compound; symmetry; case; functional; remark; result
YGa5N6; P-3m1; -; WC; -; hole eff. mass (directional harmonic avg.) 1.008 m_e
NbRuC; P-62m; -; vdW-DF; -; DOS near EF (about ±0.2 eV) 0.585 states/eV per atom
HfGe2; Cmcm; +4.5% shear strain between [010] and [001]; PW91; -; DOS near EF (about ±0.2 eV) 0.243 states/eV per atom
ordered Ta0.5Nb0.5N; P3m1; -; rSCAN; doubtful: it includes the strain energy of another functional's geometry; E_form -1.0 eV per atom
zinc-blende GaSb; F-43m; -; PET-OMat-S (machine-learned potential); -; mean atomic volume 30 Å³ per atom
Mo2As2O; R-3m; +3% uniaxial strain along [0001], other dimensions held; r2SCAN; doubtful; "d_min(O–first shell) 1.892 angstrom; maximum first-shell O–neighbour separation r_max 1.892 angstrom"
CeLaCo2Si2; P4mm; +1% biaxial strain in the (001) plane, other dimensions held; PBEsol; -; "largest on-site spin moment 0.466 μ_B; elastic strain energy 2.168 meV per atom; mean in-plane normal stress in the tension-positive convention 1.872 GPa"
SnC; P6_3mc; +2% biaxial strain in the (0001) plane; HSE06@PBE; -; theoretical band gap 1.3 eV
CaCl2; -; sheet, +3% uniaxial strain in its plane, at right angles to a shortest lattice vector, other dimensions held; PBEsol; -; "elastic strain energy 3.284 meV per atom; 2D uniaxial stress σ (positive in tension) 0.735 N/m"
Ga2AlP3; P3m1; +2.4% biaxial strain in the (0001) plane; MACE-MPA-0+D3(BJ) (machine-learned potential); without LO-TO splitting; maximum zone-center phonon frequency (no LO-TO splitting) 438 cm-1
Gd2EuO3; Imm2; +4.5% uniaxial strain along [100]; PBE; -; magnetic moment 0.0 μ_B/atom
PbS2; I4/mcm; -; PBE; -; E_form -0.3 eV per atom
CaFeOS; Cmc2_1; -0.5% biaxial strain in the (001) plane; vdW-DF-cx; -; largest on-site spin moment 2.960 μ_B
BaCuCoF7; C2; -; PBE+U; -; largest on-site spin moment 3.230 μ_B
Pb3HgVP4; P-43m; at 6 GPa; PBE; doubtful; DOS near EF (about ±0.2 eV) 0.479 states/eV per atom
VNb3S4Se4; P3m1; -; PBE+D3(BJ); -; E_form -1.0 eV per atom